Calculated properties

* Ba₃SnTi₂O₉ (P3̄m1): HSE12s computed smallest direct gap 4.511 eV
* In₂GaP₂As (I4̄m2), (001)-plane biaxial strain: -1.5%: DFT-r2SCAN volume 24.3 Å³/atom
* NaLi₂Ag₃C₆ (R32): r²SCAN+D3(BJ)-ATM+SOC electron effective mass 0.37 m_e
* NbW₂Ir₃ (P4/mmm): PBEsol+SOC (remark: doubtful: it includes the strain energy of another functional's geometry) formation energy -0.37 eV/atom
* silicon dioxide (SiO₂) (Ibam), under 6 GPa: HSE06+D3 lattice constant a 5.103 Å, lattice constant b 5.507 Å, lattice constant c 4.670 Å, density 3.041 g/cm³, mean distance to the nearest neighbour 1.648 Å [measured: SiO2 (amorphous, fused quartz fiber) at ambient pressure: density = 2.2 g/cm³]
* ZnCoB (P4/nmm): DFT (LDA) density of states within about 0.2 eV of the Fermi level 0.228 states/eV per atom
* L12 TiCo₃, (110)-plane biaxial strain: -1.2%: MEAM (force field) (remark: without LO-TO splitting) highest zone-center phonon 294 cm-1
* SrPd₂Zn (R3̄m): DFT-PBEsol formation energy -0.55 eV/atom